At the AMSET without the carriers' screening of phonons (r²SCAN's bands fitted to HSE06's, with spin-orbit coupling) level, Ta2Ni3S8 (space group Pbam) shows a ratio of POP to total scattering rate for holes in the pristine crystal at T = 300 K of 84 %, a p-type power factor anisotropy at 300 K (AMSET, best-axis peak over worst-axis value at the same doping) of 68.8, a p-type PF_max (AMSET, best axis, 300 K) of 38.1 μW/(cm K²), an AMSET electrical conductivity at 300 K for a hole concentration of 10¹⁹ cm⁻³ of 35 S/cm and an AMSET carrier mobility at a p-type doping level of 10¹⁹ cm⁻³ and T = 300 K of 22 cm²/(V s).